DFT results

According to r2SCAN meta-GGA, PtPd3Si4 in Pm, No. 6 (+3.6% biaxial strain in the (010) plane) has a D(E) averaged from about 0.2 eV below to about 0.2 eV above E_F of 0.271 states/eV per atom, a strain-induced change in total energy of 20.43 meV per atom and a ⟨σ_∥⟩ (tension positive) of 5.596 GPa.
According to DFT (PBEsol), L11 CuPt has a D(E) averaged from about 0.2 eV below to about 0.2 eV above E_F of 0.418 states/eV per atom and a Fermi-surface average of v_F of 7.453 10⁵ m/s.
At the revTPSS level, Zr2MoRu3Si3 in Amm2, No. 38 shows a D(E) averaged from about 0.2 eV below to about 0.2 eV above E_F of 0.566 states/eV per atom.
According to SCAN, TaNbP2 in Pmm2, No. 25 has a D(E) averaged from about 0.2 eV below to about 0.2 eV above E_F of 0.165 states/eV per atom and a Fermi-surface average of v_F of 3.718 10⁵ m/s.
According to DFT-LDA, rock-salt TiC in Fm-3m has a D(E) averaged from about 0.2 eV below to about 0.2 eV above E_F of 0.151 states/eV per atom, a Fermi-surface average of v_F of 5.573 10⁵ m/s, a directionally averaged bare plasma frequency of 3.523 eV and an orientationally averaged ρλ figure of merit of 24.34 10⁻¹⁶ Ω m².
At the DFT (PBE) level, Ca2PdO3 in Immm, No. 71 (on the lattice of Sr2PdO3) (remark: doubtful) shows a D(E) averaged from about 0.2 eV below to about 0.2 eV above E_F of 0.145 states/eV per atom.
At the r²SCAN+D3(BJ) level, SrSnPb2 in P4/mmm, No. 123 (at 0.5 GPa) (remark: doubtful) shows a D(E) averaged from about 0.2 eV below to about 0.2 eV above E_F of 0.379 states/eV per atom and a Fermi-surface average of v_F of 4.975 10⁵ m/s.
At the WC level, CaF2-type PtGa2 shows a D(E) averaged from about 0.2 eV below to about 0.2 eV above E_F of 0.393 states/eV per atom and a Fermi-surface average of v_F of 10.33 10⁵ m/s.
At the DFT (PBEsol) level, ScTaAl2 in Pmn21 shows a D(E) averaged from about 0.2 eV below to about 0.2 eV above E_F of 0.631 states/eV per atom.
At the vdW-DF-cx level, CoNi3Si4 in Pm, No. 6 (at 12 GPa) shows a D(E) averaged from about 0.2 eV below to about 0.2 eV above E_F of 0.280 states/eV per atom.
At the DFT (PBE) level, Mo3CrN4 in P2/m (+3% biaxial strain in the (001) plane, other dimensions held) (remark: doubtful) shows a D(E) averaged from about 0.2 eV below to about 0.2 eV above E_F of 0.564 states/eV per atom, a strain-induced change in total energy of 38.91 meV per atom and a ⟨σ_∥⟩ (tension positive) of 20.00 GPa.
According to DFT (PBEsol), Heusler MnFe2Si (-1.2% uniaxial strain along [111]) has a D(E) averaged from about 0.2 eV below to about 0.2 eV above E_F of 0.991 states/eV per atom, a Fermi-surface average of v_F of 1.329 10⁵ m/s, a degree of spin polarisation around E_F of 98.05 %, a maximum local spin moment of 2.379 μB, a strain-induced change in total energy of 2.225 meV per atom and a uniaxial stress (tension positive) of -5.721 GPa.